Calculated properties

Q: What does PBEsol+DMFT give for tungsten replacing aluminum in manganese aluminum (MnAl) (Pm-3m) (25% W) (remark: doubtful: the result may owe much to the strain of another method's geometry)?
A: The maximum long-time d-shell magnetic moment in the paramagnetic phase is 1.278 μ_B and the max. d-shell μ_inst is 2.242 μ_B.

Task: estimate the PBEsol+DMFT result for a neutral oxygen vacancy in MnRbO6I (P312) (27-atom cell).
Answer: maximum long-time d-shell magnetic moment in the paramagnetic phase 2.957 μ_B and max. d-shell μ_inst 3.162 μ_B

Task: estimate the PBEsol+DMFT result for Tl substituting for Al (site 2 of 3) in Y2MnPt3Al4 (C222) (1 in 12).
Answer: maximum long-time d-shell magnetic moment in the paramagnetic phase 3.200 μ_B and max. d-shell μ_inst 3.413 μ_B

Task: estimate the PBEsol+DMFT result for VIn7Se8 (P-6m2) (close pair).
Answer: maximum long-time d-shell magnetic moment in the paramagnetic phase 0.747 μ_B and max. d-shell μ_inst 1.854 μ_B

Task: estimate the PBEsol+DMFT result for a (001)-oriented surface of CrCa3N3 (Cmcm) (7.5 Å film).
Answer: maximum long-time d-shell magnetic moment in the paramagnetic phase 1.876 μ_B and max. d-shell μ_inst 2.393 μ_B

Q: What does PBEsol+DMFT give for a (11-20)-oriented surface of Ni3Pt3Co (R3m) (4.0 Å film)?
A: The maximum long-time d-shell magnetic moment in the paramagnetic phase is 1.711 μ_B, the max. d-shell μ_inst is 1.959 μ_B and the m*/m_band is 3.205.

Q: What does PBEsol+DMFT give for Al2NiPtCo2 (P4mm)?
A: The maximum long-time d-shell magnetic moment in the paramagnetic phase is 0.728 μ_B, the max. d-shell μ_inst is 1.546 μ_B and the m*/m_band is 1.809.

Task: estimate the PBEsol+DMFT result for a thin (10-10)-oriented layer of NbTa2 (about 12 Å thick ({211} on the underlying cubic axes), with Zr for the outermost Ta).
Answer: maximum long-time d-shell magnetic moment in the paramagnetic phase 0.120 μ_B, max. d-shell μ_inst 1.746 μ_B and m*/m_band 1.041

Q: What does PBEsol+DMFT give for lead replacing tin in SnMnAg2S4 (I-4) (1 in 4)?
A: The maximum long-time d-shell magnetic moment in the paramagnetic phase is 4.739 μ_B and the max. d-shell μ_inst is 4.768 μ_B.

Q: What does PBEsol+DMFT give for Sr3Ga3Ge2NbO14 (P321)?
A: The maximum long-time d-shell magnetic moment in the paramagnetic phase is 0.000 μ_B and the max. d-shell μ_inst is 1.343 μ_B.

Q: What does PBEsol+DMFT give for a (110)-oriented surface of Zn2Au3Ti (P4/mmm) (4.3 Å film)?
A: The maximum long-time d-shell magnetic moment in the paramagnetic phase is 1.012 μ_B, the max. d-shell μ_inst is 1.886 μ_B and the m*/m_band is 1.764.

Q: What does PBEsol+DMFT give for PtNbS4 (P2/m)?
A: The maximum long-time d-shell magnetic moment in the paramagnetic phase is 0.363 μ_B, the max. d-shell μ_inst is 1.684 μ_B and the m*/m_band is 1.219.

Q: What does PBEsol+DMFT give for cobalt pyrovanadate (Co2V2O7) (C2/m)?
A: The maximum long-time d-shell magnetic moment in the paramagnetic phase is 2.888 μ_B and the max. d-shell μ_inst is 2.914 μ_B.

Task: estimate the PBEsol+DMFT result for iron replacing titanium (site 1 of 2) in Nb2Ti5HfN8 (I4/mmm) (20% Fe).
Answer: maximum long-time d-shell magnetic moment in the paramagnetic phase 2.436 μ_B and max. d-shell μ_inst 2.659 μ_B

Q: What does PBEsol+DMFT give for a (100)-oriented surface of Pt2Co (I4/mmm) (5.4 Å film)?
A: The maximum long-time d-shell magnetic moment in the paramagnetic phase is 1.821 μ_B and the max. d-shell μ_inst is 2.040 μ_B.

Task: estimate the PBEsol+DMFT result for a neutral vanadium antisite on the tungsten site in SnVW2S8 (Imm2) (24-atom cell).
Answer: maximum long-time d-shell magnetic moment in the paramagnetic phase 0.987 μ_B and max. d-shell μ_inst 1.958 μ_B